DFT results

Calculations on Hf3In (Pm-3m, No. 221) with PBEsol + spin-orbit coupling yield an energy below which phonons contribute half of the electrical resistivity at 77 K of 12 meV.
Calculations on NdIrSi3 (I4mm, No. 107) with DFT-r2SCAN yield an energy below which phonons contribute half of the electrical resistivity at 77 K of 14 meV.
Calculations on Nb3Bi (Pm-3n, No. 223) with PBEsol + spin-orbit coupling yield an energy below which phonons contribute half of the electrical resistivity at 77 K of 20 meV.
Calculations on ThRu (Cmcm) with DFT-r2SCAN yield an energy below which phonons contribute half of the electrical resistivity at 77 K of 9.7 meV.